| compound | space group | method | remark | highest-frequency Γ mode without LO–TO splitting [cm^-1] |
|---|---|---|---|---|
| trigonal HgMg<sub>3</sub>Se<sub>3</sub>Te | P3m1 | DFT-r2SCAN | without LO-TO splitting | 293 |